First-principles data

compound, case, theory, remark, result
Si–Si bond cleavage in the silicon cluster model SiH2(OH)-SiH3 by OH⁻ in the presence of N(CH3)4⁺ in aqueous solution, "3 additional explicit water molecules, 1 M preassociated etchant, associative pathway", r2SCAN-D4/SMD//B3LYP-D4, this method missed its lab check, "complexation free energy at 25 °C (reactant complex minus separated reactants) -26.0 kJ/mol; ΔG of TS1 for Si-O bond formation at 25 °C with respect to the separate reactants 30.6 kJ/mol; G_rel of the 1st intermediate (adduct, T = 25 °C, referenced to separated reactants) 6.0 kJ/mol; Gibbs free energy of TS2 (Si–Si bond cleavage) relative to the separated reactants at 25 °C 22.2 kJ/mol; free energy of intermediate 2, with the bond cleaved and a new group on the centre, relative to the isolated reactants at 25 °C -16.6 kJ/mol; ΔG(separated reactants → H-transfer TS3) at 25 °C -26.4 kJ/mol"
"aqueous CH3C(O)OOH oxidation of Si-C in Si(OSiH3)2(OH)-CH3, a cluster model for low-k organosilicate glass", "microsolvated by 3 additional H2O, c(etchant) = 1 mol/L, oxidation in multiple steps", ωB97M-V/SMD//B3LYP-D4, this method missed its lab check, "complexation free energy at 25 °C (reactant complex minus separated reactants) 20.7 kJ/mol; ΔG(separated reactants → TS1) for Si-O formation with 3 H transfers at 25 °C 102.9 kJ/mol; G_rel of the intermediate (adduct, 25 °C, separated reactants as reference) 69.9 kJ/mol; free energy of the product complex with respect to the isolated reactants at 25 °C -315.1 kJ/mol"
"aqueous cleavage of the Si-H bond of SiH-H on an edge of a ten-atom cage cut from silicon and capped with H, as on a (100) face (a cluster model of silicon) by acid hydrolysis with H3O⁺", "direct reaction in 1 M etchant without forming an adduct, 3 extra explicit solvent waters", ωB97M-V/SMD//B3LYP-D4, "this method missed its lab check; probably too high, as the hydronium must stay beside the bond", complexation free energy at 25 °C (reactant complex minus separated reactants) 34.4 kJ/mol; free energy barrier measured from the isolated reactants at 25 °C for forming Si–O and breaking Si–H with 2 H transfers 135.0 kJ/mol; free energy of the product complex with respect to the isolated reactants at 25 °C -8.0 kJ/mol
HCl-mediated oxidation of the Ge-H linkage of cluster Ge(SiH3)3-H (SiGe model) by H2O2 in H2O, "3 additional explicit water molecules, 1 M preassociated etchant, single-step oxidation", r2SCAN-D4/SMD//B3LYP-D4, this method missed its lab check, "complexation free energy at 25 °C (reactant complex minus separated reactants) 31.7 kJ/mol; Gibbs free energy of activation from the separated reactants, Ge–O and H–O forming, Ge–H and O–O breaking, H transferred, T = 25 °C 75.3 kJ/mol; free energy of the product complex with respect to the isolated reactants at 25 °C -349.0 kJ/mol"
Sn–N bond-breaking step in wet etching of surface-oxidized tin nitride by aqueous HF with H3O⁺ (Sn(OH)3-NHSn(OH)3 cluster), "3 extra explicit H2O, [preassociated etchant] = 1 M, via initial coordination of the entering group to the metal", r2SCAN-D4/SMD//B3LYP-D4, "this method missed its lab check; includes the metal's uptake of water; the metal may hold too few waters; forms with a further bridge, which can be much lower, were left out", "complexation free energy at 25 °C (reactant complex minus separated reactants) -149.8 kJ/mol; ΔG‡ of the second TS (Sn–N scission with H transfer, 25 °C) measured from the separated reactants -98.0 kJ/mol; free energy of the product complex with respect to the isolated reactants at 25 °C -211.7 kJ/mol"
aqueous Si–Ge oxidation reaction between H2O2 and the SiF3–Ge(GeH3)3 molecular cluster model of SiGe, "microsolvated by 3 additional H2O, c(etchant) = 1 mol/L, oxidation in multiple steps", ωB97M-V/SMD//B3LYP-D4, this method missed its lab check, "complexation free energy at 25 °C (reactant complex minus separated reactants) 28.8 kJ/mol; activation free energy ΔG‡ from the isolated reactants to TS1 at 25 °C (H transfer with formation of the Si-O bond) 37.5 kJ/mol; G_rel of the intermediate (adduct, 25 °C, separated reactants as reference) 34.0 kJ/mol; Gibbs free energy of TS2 (Ge–O bond formation, Si–Ge and O–O bond cleavage, H transfer) relative to the separated reactants at 25 °C 67.8 kJ/mol; free energy of the product complex with respect to the isolated reactants at 25 °C -427.4 kJ/mol"
HF2⁻ attack on the Si-Si bond of Si(NH2)3-SiH3 in water (cluster model of silicon-rich silicon nitride), "3 extra explicit H2O, [etchant] = 1 M, associative pathway", ωB97M-V/C-PCM//B3LYP-D4, this method missed its lab check, "complexation free energy at 25 °C (reactant complex minus separated reactants) 40.3 kJ/mol; ΔG of TS1 for Si-F bond formation at 25 °C with respect to the separate reactants 49.6 kJ/mol; G_rel of the 1st intermediate (adduct, T = 25 °C, referenced to separated reactants) -9.8 kJ/mol; G(TS2) − ΣG(isolated reactants) for the Si–F bond-forming step at 25 °C 54.2 kJ/mol; ΔG(separated reactants → adduct Int2) at 25 °C 16.6 kJ/mol; G(TS3) − G(separated reactants), Si–Si breaks, 25 °C 33.9 kJ/mol"
Si-H bond oxidation of Si(OH)3-H by H2O2/HCl in water, "+3 explicit H2O, [preassociated etchant] = 1 M, stepwise oxidation", ωB97M-V/SMD//B3LYP-D4, this method missed its lab check, "complexation free energy at 25 °C (reactant complex minus separated reactants) 16.9 kJ/mol; ΔG(separated reactants → TS1) for Si-O formation with 2 H transfers at 25 °C 62.7 kJ/mol; G_rel of the intermediate (adduct, 25 °C, separated reactants as reference) 47.9 kJ/mol; relative Gibbs free energy of transition state 2 vs. separated reactants, H–O bond forming, Si–H and O–O bonds breaking and 2 H transfers, at 25 °C 111.8 kJ/mol; free energy of the product complex with respect to the isolated reactants at 25 °C -445.0 kJ/mol"
"aqueous scission of the Si-Si bond in SiF2-Si by water, assisted by H3PO4, on the edge of a 10-atom silicon cage terminated with H, a cluster model of Si (100)", "3 extra explicit H2O, [etchant] = 1 M, associative pathway", ωB97M-V/C-PCM//B3LYP-D4, this method missed its lab check, "complexation free energy at 25 °C (reactant complex minus separated reactants) 29.7 kJ/mol; ΔG(separated reactants → TS1) for Si-O formation with 2 H transfers at 25 °C 77.4 kJ/mol; G_rel of the intermediate (adduct, 25 °C, separated reactants as reference) 51.3 kJ/mol; ΔG‡ of TS2 for Si–Si scission with 2 H transfers at 25 °C, measured from the separated reactants 98.2 kJ/mol; free energy of the product complex with respect to the isolated reactants at 25 °C -68.0 kJ/mol"
Hf–O bond cleavage in Hf(OH)3-OHf(OH)3 (a cluster model of HfO2) by F⁻ in aqueous solution, "3 additional explicit water molecules, 1 M etchant, pathway in which the metal first binds the incoming group", ωB97M-V/SMD//B3LYP-D4, "this method missed its lab check; includes the metal's uptake of water; the metal may hold too few waters; forms with a further bridge, which can be much lower, were left out", complexation free energy at 25 °C (reactant complex minus separated reactants) -67.6 kJ/mol; ΔG of TS1 for Hf-F bond formation at 25 °C with respect to the separate reactants -59.9 kJ/mol; Gibbs free energy change from the separated reactants to the bond-intact intermediate bearing a new non-water ligand on the metal center at 25 °C -135.9 kJ/mol; G(TS2) − G(separated reactants) for the Hf–O bond-breaking step at 25 °C -77.0 kJ/mol; free energy of the product complex with respect to the isolated reactants at 25 °C -82.8 kJ/mol
aqueous cleavage of the B-O bond of [BF3-OH]⁻ by HF with H3O⁺, "3 extra explicit H2O, [preassociated etchant] = 1 M, direct route, no adduct", DLPNO-CCSD(T)/CBS//B3LYP-D4 plus ωB97M-V/SMD solvation, this method missed its lab check, complexation free energy at 25 °C (reactant complex minus separated reactants) -10.2 kJ/mol
the aqueous cleavage of the Si-Si bond of SiH2(SiH3)-SiH3 (a cluster model of silicon) by HF2⁻, "no further explicit waters, etchant at 1 mol/L, associative path", r2SCAN-D4/SMD//B3LYP-D4, "this method missed its lab check; with so few waters the separated reactants lie too high, so the etchant seems too reactive", "complexation free energy at 25 °C (reactant complex minus separated reactants) 23.1 kJ/mol; ΔG of TS1 for Si-F bond formation at 25 °C with respect to the separate reactants 74.4 kJ/mol; G_rel of the 1st intermediate (adduct, T = 25 °C, referenced to separated reactants) 45.4 kJ/mol; free energy of intermediate 2, with the bond cleaved and a new group on the centre, relative to the isolated reactants at 25 °C 76.0 kJ/mol; free energy of the product complex with respect to the isolated reactants at 25 °C -66.1 kJ/mol"